Simulation summary

r2SCAN's bands fitted to HSE06's (with spin-orbit coupling) gives H2 Hf1 S1 in P-3m1 (temperature: 600, bands: hse06, carriers: electrons, doping: 19) a band gap of the bands used, in HSE06 with spin-orbit coupling of 1.57 eV.